Simulation summary

We ran r²SCAN on polar orthorhombic (Pca21) ZrO2 with Y on 6.25% of the cation sites and H on 3.12% of the anion sites (stress-free, one quasi-random Zr30Y2O62H2 cell) (remark: not checked against measurements) and found that its unit-cell dimension a is 5.294 Å, its unit-cell edge b is 5.084 Å and its c-axis length is 5.118 Å. When the nitrogen-copper pair (N_O–Cu_i) in monoclinic hafnium oxide (charge -1, spin 1/2, on the O site with 4 Hf at a mean 2.20 Å, about C1 symmetry, nucleus: Hf with 7 O at 2.03 to 2.29 Å, 4.3 Å from the atom with the most spin) is calculated with HSE06 (remark: hardly checked against measurements for such a metal; this charge is never the stable one; the orbital term is left out, and may be large; the isotropic part lacks core polarization), the isotropic hyperfine coupling constant of ¹⁷⁷Hf is 39.0 MHz and the axial part (A∥ − A_iso)/2 of the ¹⁷⁷Hf hyperfine tensor is 1.22 MHz. We ran PBEsol on vanadium replacing tantalum at the pure screw (1/2)⟨111⟩ dislocation in tantalum in Im-3m, #229 (1/2⟨111⟩ dislocation, line along ⟨111⟩, one defect every 8.5 Å along the dislocation) and found that its bulk value of the shortest V bond length is 2.79 Å and its q_Löwdin(V), bulk is 0.37 e. When tantalum diffusion by exchange with a vacancy in hafnium diboride in P6/mmm, #191 (Hf-site substitutional–vacancy pair, vacancy also on the Hf site) is calculated with RPBE on r²SCAN geometries (remark: not checked against measurements; activation energies built on it missed their lab check), the migration barrier within the (001) plane is 7.03 eV, the upper limit on the migration energy for diffusion in all three dimensions is 8.58 eV and the highest saddle-point energy for solute jumps, relative to the most stable solute–vacancy pair is 7.03 eV. When NH3* decomposition to NH2* and H* on the (211) face of rhodium carrying 1.7 acetylacetonate groups per square nanometer (1.78 nm² cell, acac: acetylacetonate) is calculated with optB88-vdW//rev-vdW-DF2 (remark: the same calculation in rev-vdW-DF2 missed its lab check on clean surfaces' barriers; any barrier to entering the layer is left out), the transition-state energy relative to the gas-phase reactant is -0.22 eV. When zinc-blende-type GaN alloyed with Li and Ta at cation fractions of 8.33% and 8.33%, respectively (σ = 0, single SQS configuration, Ga40Li4Ta4N48) is calculated with LDA (remark: not checked against measurements), the relative energy with respect to the wurtzite phase is -21.7 meV per formula unit. We ran r²SCAN on r²SCAN+rVV10 geometries on a free-standing (001) slab of polar orthorhombic (Pca21) Hf0.5Zr0.5O2 with 6 cation layers (c polar axis, Hf and Zr ordered in alternate planes, 1×2 lateral cell, 2 pairs of OH⁻ (positive face) and H⁺ (negative face), 2 Dy at Hf sites plus 1 O vacancy per 53 Å² cell, dopants in the innermost layers) (remark: not checked against measurements; includes the doped film's leaving its phase; includes a move of the O vacancy to the surface; sensitive to the arrangement of H; its sign can depend on which middle layer the dopants took) and found that its doping-induced change in the vacuum level difference (positive polar surface minus negative polar surface) is -2.89 eV. We ran HSE06 on r²SCAN geometries on a Ga atom (bonded to 4 O; 3.05 Å from the defect) at interstitial H (charge -1; as H on metal; nearest metals Ga at 1.6 Å, Ga at 2.3 Å, Ga at 3.0 Å, Ga at 3.1 Å and Ga at 3.2 Å) in amorphous form of Ga2O3 (remark: such values missed their lab check; a learned potential made the glass; usually not the lowest form at this charge) and found that its nuclear quadrupole coupling constant C_Q of ⁷¹Ga is 21.4 MHz. We ran PBEsol + Landauer transport on Ag at the Σ7 (321) symmetric tilt boundary with a [-111] tilt axis in bcc molybdenum (solute in place of Mo, solute density per area 2.69 nm⁻²) (remark: the same calculation in r2SCAN missed its lab check on pure metals' clean boundaries; the solute changed the boundary's structure; may not be converged) and found that its increase in resistance-area product over the clean boundary is 0.106 fΩ m², its ASR (area-specific resistance) is 0.845 fΩ m², its mean reflection coefficient for electrons is 51.0 % and its Landauer conductance per unit cross-sectional area is 0.6037 ×10¹⁵ S/m². We ran r²SCAN+rVV10 on a C atom (in C4H10InO3; bonded to 2 H, C and In) of the adsorbed product of the step O-InEt2* + O3 → O-InEt(OOOEt)* (earlier: InEt3 binds at O-H and loses Et as C2H6) on (101)-oriented α-cristobalite SiO2 with a single-silanol surface concentration of 4.9 × 10¹⁴ cm⁻² (0.61 nm⁻² coverage) (remark: the product may have lower forms) and found that its length of the C–H bond is 1.09 Å, its r(C-C) is 1.53 Å, its length of the C–In bond is 2.14 Å and its perpendicular height above the outermost heavy atom of the adsorbate-free substrate is 2.4 Å. When the Σ9 (552)/(-1-12)[1-10] asymmetric tilt grain boundary in fcc Ir is calculated with r²SCAN (remark: not checked against measurements), the W_sep (to plain, relaxed crystal faces) is 4.48 J m-2 and the Griffith work of fracture of the perfect crystal on the boundary planes is 5.91 J m-2. We ran transition-state theory on r²SCAN+rVV10 on a single magnesium atom on the (111) face of gold (remark: this method missed its lab check on barriers; the prefactor is assumed, and may be tenfold off) and found that its rate constant kex(25 °C) per path for exchange with a surface atom is 59 s⁻¹, its rate constant kex(100 °C) per path for exchange with a surface atom is 8400 s⁻¹, its rate constant kex(250 °C) per path for exchange with a surface atom is 2.4e+06 s⁻¹ and its rate constant kex(400 °C) per path for exchange with a surface atom is 5.4e+07 s⁻¹. When the carbon-gallium pair (C_N–Ga_Al) in w-aluminum nitride (charge +1, spin 1, about C1 symmetry, nucleus: Al with 3 N at 1.85 to 1.86 Å and 1 C at 2.09 Å, 2.09 Å from the atom with the most spin) is calculated with r²SCAN on HSE06 geometries, the ²⁷Al CQ is 12.8 MHz and the Voronoi atomic spin population ρ is 0.068 electrons. When a substitutional mercury impurity at the silicon site (Hg_Si) in zincblende Si0.5Ge0.5 (an ordered alloy, charge -1, spin 1/2, about Cs symmetry, nucleus: Ge with 3 Si at 2.37 to 2.38 Å and 1 Hg at 2.63 Å, with the most spin) is calculated with r²SCAN on HSE06 geometries (remark: sensitive to the k-mesh; the isotropic part lacks core polarization), the isotropic hyperfine coupling A_iso of the ⁷³Ge nucleus is -38.5 MHz and the b(⁷³Ge) (hyperfine tensor with A∥ = a + 2b) is -15.1 MHz. When the iron-vacancy pair (Fe_Ga–v_N) in wurtzite gallium nitride (overall spin moment 5 μB when the defect charge is +3, 4 μB when it is +2, metastable arrangement when it is +2) is calculated with r²SCAN (remark: one charge would lose its carrier to a band; from an extrapolated curve; such values missed their lab check), the Franck–Condon energy EFC in final charge state +3, from the ground-state geometry of initial charge state +2 is 0.69 eV and the electron–phonon coupling strength (Huang–Rhys factor) in charge state +3, from the geometry of charge state +2 is 32. We ran rev-vdW-DF2 on the sublimation 1/2 Ga2(C5H9O2)2(C4H9)4(s) → GaC13H27O2(g) (C5H9O2 has SMILES [O-]CC1CCCO1, C4H9 has SMILES [CH2-]C(C)C) (molecular crystal, space group P-1, 1 formula unit per primitive cell, hypothetical packing copied from the Al analogue) (remark: this method missed its lab check on differences between like compounds; probably too high, as the crystal has no thermal expansion or disorder) and found that its solid-to-vapor entropy change at 1 bar and 298 K is 241 J/(mol K). When HCOOH* → CHOH* + O* on Ru(0001) at a TMM precoverage of 2.9 nm⁻² (1.02 nm² cell, tmm: trimethylenemethane) is calculated with harmonic transition-state theory on RPBE//rev-vdW-DF2 (remark: the barrier may be too high, as the path starts above the reactants' lowest state), the log10 γ (reaction probability per gas-phase collision with the surface, no blocking by the layer, 300 °C) is -22.9. When the gas-phase ligand exchange Rh(hfac)(CO)2 + SiH3N(CH3)2 → Rh(N(CH3)2)(CO)2 + SiH3OC(CF3)(CHC(CF3)(O)) (hfac: hexafluoroacetylacetonate) is calculated with ωB97M-V//ωB97X-D3(BJ) (remark: not checked against measurements), the ΔH_rxn at 298 K is 153.6 kJ mol⁻¹, the ΔrG(100 °C, 1 bar) is 144.2 kJ mol⁻¹, the ΔrG(200 °C, 1 bar) is 142.0 kJ mol⁻¹, the ΔrG(300 °C, 1 bar) is 139.8 kJ mol⁻¹ and the ΔrG(400 °C, 1 bar) is 137.7 kJ mol⁻¹. When the aluminum-sulfur pair (Al_Ge–S_Ge) in diamond-cubic germanium in Fd-3m, #227 (lowest formation energy configuration for each q) is calculated with DD-r²SCAN, the V_rel (q = -1, EF = VBM) is 3.8 Å³, the relaxation volume for q = -1, EF at the CBM is -3.9 Å³, the (dE_f/dε_∥)_min over orientations, (001) biaxial strain, tension positive, q = -1, EF = E_VBM is -32 meV/%, the upper bound over defect orientations of the formation energy change per unit tensile biaxial strain in the (001) plane, charge -1, Fermi level at VBM is -6 meV/%, the minimum ∂E_form/∂ε over orientations, uniaxial tension along [110] with lateral relaxation, charge state -1, Fermi level at Ev is -67 meV/% and the strain coefficient of the formation energy (tension positive) for uniaxial loading along [110] with free lateral relaxation, most positive over orientations, charge -1, Fermi level at EV is 36 meV/%. When a suspended 0.63 nm diameter [111]-oriented nanowire of triniobium aluminide in Pm-3n, #223 (16 atoms per unit cell, composition Al4Nb12, T = 300 K, transport along the wire axis) is calculated with PBEsol + non-self-consistent spin-orbit coupling on rescaled r²SCAN geometries (remark: not checked against measurements; partly reconstructed from the ideal cut; functionals differ widely on its moments; its moments gain little, and may vanish with more k-points; gapped, so only thermal carriers conduct and the value is very unsure), the Sharvin conductance is 0.415 G₀, the ballistic conductance per unit cross-sectional area is 0.104 ×10¹⁵ S/m², the per-area ballistic conductance ratio (G/A)/(G/A)_bulk is 0.110 and the conductivity normalised by its bulk value at the same constant τ is 0.0462. When Sn on Si's site next to interstitial Co in diamond cubic Si in Fd-3m (charge +1, spin 1, about C2v symmetry, nucleus: Si with 4 Si at 2.35 to 2.36 Å, 4.48 Å from the atom with the most spin, mean of 2 alike) is calculated with DD-PBE0 on HSE06 geometries (remark: the isotropic part lacks core polarization), the A_iso(²⁹Si) is -3.52 MHz and the ²⁹Si anisotropic HFCC A_aniso (A∥ = A_iso + 2A_aniso) is -0.66 MHz. When the reaction AlCl3* → AlCl2* + Cl* on Al/Cu-terminated η2-CuAl(001) (axes b < c < a) is calculated with harmonic transition-state theory on RPBE//rev-vdW-DF2, the log10 kf(200 °C) in s⁻¹ is 5.0, the log10 kf(300 °C) in s⁻¹ is 6.4, the log10 kf(400 °C) in s⁻¹ is 7.3, the log10 of the reverse reaction rate per site in s⁻¹ at unit coverages and 300 °C is 8.4 and the common logarithm of the reaction probability per molecule striking the surface from the gas at 300 °C is 0.0. We ran r²SCAN on a Ga atom (bonded to 4 O at 1.83 to 1.92 Å) in amorphous indium gallium zinc oxide with an atomic ratio of In:Ga:Zn = 1:3:6 (pristine, quenched model 8) (remark: such values missed their lab check; a learned potential made the glass) and found that its nuclear quadrupole coupling constant C_Q of ⁷¹Ga is 15.7 MHz and its EFG tensor asymmetry is 0.55. We ran harmonic transition-state theory on rev-vdW-DF2 on *SiI2OCH3 decomposition to *CH3O + *SiI2 over the Si-terminated (021) facet of ZrSi2 (lattice constants c < a < b) (remark: this method missed its lab check on barriers; a lower path, on which other bonds change too, may exist) and found that its log10 kf(200 °C) in s⁻¹ is 3.9, its log10 kf(300 °C) in s⁻¹ is 5.5, its log10 kf(400 °C) in s⁻¹ is 6.6 and its log10 of the reverse reaction rate per site in s⁻¹ at unit coverages and 300 °C is 1.5.